Computed values

TASK run on ZnBe3Te4 (space group P-43m) finished: calculated difference between the minimum direct gap and the fundamental gap with the TASK functional = 0.00 eV
TASK run on Mg2GeO4 (space group Fd-3m) finished: calculated difference between the minimum direct gap and the fundamental gap with the TASK functional = 0.00 eV
TASK run on Li2SnTeO6 (space group Pnn2) finished: calculated difference between the minimum direct gap and the fundamental gap with the TASK functional = 0.00 eV
TASK run on Li2SnN2 (space group P-3m1) finished: calculated difference between the minimum direct gap and the fundamental gap with the TASK functional = 0.22 eV
TASK run on SrMg3GeN4 (space group Cm) finished: calculated difference between the minimum direct gap and the fundamental gap with the TASK functional = 0.03 eV
TASK run on Na2HgGeO4 (space group I-4) finished: calculated difference between the minimum direct gap and the fundamental gap with the TASK functional = 0.13 eV
TASK run on Mg2TeSe (space group R3m) finished: calculated difference between the minimum direct gap and the fundamental gap with the TASK functional = 0.00 eV
TASK run on VBO4 (space group I-4) finished: calculated difference between the minimum direct gap and the fundamental gap with the TASK functional = 0.00 eV